DFT results

formula; symmetry; case; functional; DOS near EF (about ±0.4 eV) [states/eV per atom]
Ti4MoAl3; P4/mmm; -; GGA-PBEsol; 0.783
chromium gallium carbide MAX phase; P6_3/mmc; -; r2SCAN+rVV10; 0.804
calcium iridium silicide Ca3Ir4Si4; I-42m; Co substituting for Ir (Co_Ir), 1 in 12; r²SCAN; 0.386
TaSi2 (tantalum disilicide); P3_112; Ir substituting for Si (Ir_Si), 1 in 18; DFT-LDA; 0.364